Calculations on the initial uptake of Mo(C6H6)2 with no inhibitor on Si(100)-(2×1), with one H on each dimer atom versus amorphous SiO2 with 4.1 OH per nm² (precursor at 10 Pa) with transition-state theory on optB88-vdW//r2SCAN+rVV10 (no better than guessing on published processes) (remark: r2SCAN+rVV10 missed its lab check on sticking probabilities; first steps on ideal surfaces, not a film's selectivity; one patch of a glass that a learned potential made; the limits are for a further step that takes 1 s or no time; the slab has a lower form; this approach missed its lab check on selectivity; uptake on H-terminated Si is rough; uptake on SiO2 may be too low) yield a lower-bound log10 uptake selectivity (rate on H-terminated Si over rate on SiO2) at 150 °C of -13.7, a lower-bound log10 uptake selectivity (rate on H-terminated Si over rate on SiO2) at 250 °C of -11.2, a lower-bound log10 uptake selectivity (rate on H-terminated Si over rate on SiO2) at 350 °C of -9.3, an upper limit of log10 selectivity (ratio of uptake rates) for H-terminated Si over SiO2 at 150 °C of -10.3, an upper limit of log10 selectivity (ratio of uptake rates) for H-terminated Si over SiO2 at 250 °C of -5.5 and an upper limit of log10 selectivity (ratio of uptake rates) for H-terminated Si over SiO2 at 350 °C of -2.2.